crystal & space group & system & method & remark & result & measured \\
\hline
CaHCl & P63/mmc & - & WC & - & theoretical minimum vertical band gap 3.577 eV & - \\
Mo2SeTe3 & P3m1 & -2% uniaxial strain along [0001] & GW (G₀W₀@PBE) & - & theoretical band gap Eg 0.81 eV & - \\
monoclinic Ge4S2SeTe & Pm & - & rev-vdW-DF2 & - & lattice parameter a 4.457 angstrom; b-axis length 3.868 angstrom; c 11.03 angstrom; ρ_calc 4.900 g/cm³; nearest-neighbor distance averaged over all atoms 2.504 angstrom; conventional-cell β 90.31 ° & - \\
YNbO4 & Cmmm & - & PBE & - & lattice parameter a 6.946 angstrom; b-axis length 7.175 angstrom; c 3.243 angstrom; ρ_calc 5.051 g/cm³; nearest-neighbor distance averaged over all atoms 2.034 angstrom; d_min(Y–first shell) 2.224 angstrom & YNbO4 (β-fergusonite, C2/c): density 5.57 g/cm³ (calculated from cell) \\
trigonal Cd2Mn2SeTe3 & P3m1 & under uniaxial strain of +1% in the [1-100] direction & PBE & - & theoretical band gap Eg 0.00 eV & - \\
trigonal PbCaSb4O12 & P-31m & - & SevenNet-l3i5 (machine-learned potential) & - & formation energy per atom -1.67 eV atom⁻¹ & - \\
hexagonal ZrWS4 & P-6m2 & - & LDA & - & mean atomic volume 18.9 Å^3/atom & - \\
trigonal Ga5AlN5P & P3m1 & (0001)-plane biaxial strain: +3% & PBE+D3 & - & N(E) within ~0.4 eV of EF 0.040 states/eV per atom; E(ε) − E(0) 21.92 meV per atom; ⟨σ∥⟩ (tension positive) 8.650 GPa & - \\
monoclinic FeCo2Te4 & C2/m & pressure: 5 GPa & PBEsol & - & N(E) within ~0.2 eV of EF 0.689 states/eV per atom; spin polarisation near the Fermi level -10.45 %; largest on-site spin moment 1.084 Bohr magnetons & - \\
orthorhombic Hg2MnAlO5 & Ima2 & - & PBE+U & - & theoretical k-mesh bandgap (can be wider than the actual bandgap, values under 0.1 eV given as 0) 0.00 eV & - \\
monoclinic Sn2GeSe6 & C2/m & (001)-plane biaxial strain: -2.4% & PBE+D3(BJ) & - & E(ε) − E(0) 7.613 meV per atom; ⟨σ∥⟩ (tension positive) -2.096 GPa & - \\
monoclinic SnZnS2 & Pm & under uniaxial strain of -1% in the [100] direction & r²SCAN+rVV10 & - & theoretical band gap Eg 0.00 eV & - \\
monoclinic zinc germanium nitride (ZnGeN2) & P21/c & - & PBE0@PBE & - & theoretical minimum vertical band gap 3.470 eV & ZnGeN2 (Pna21): band gap 3.2 eV \\
orthorhombic SnSi3O8 & Pmm2 & under uniaxial strain of +2% in the [001] direction & PBE & - & distance from Si to its farthest first-shell neighbor 1.926 angstrom; average lateral strain -0.695 % & - \\
cubic chromium disulfide (CrS2) & Fd-3m & spin polarisation off & LDA & doubtful: it includes the strain energy of another functional's geometry & energy referenced to the state obtained from a ferromagnetic (FM) initial guess 173.3 meV per Cr atom & - \\
tetragonal TaSiGe2 & P-4m2 & - & r2SCAN & without LO-TO splitting & highest optical phonon frequency at Γ 327 cm-1 & - \\